Calculated properties

Cs₂I₃BrF₂ (No. 107) | PBEsol+D3(BJ) (remark: doubtful: it includes the strain energy of another functional's geometry) | energy of mixing from CsI2F and CsBr2F in the P4/mmm structure -13.03 meV/atom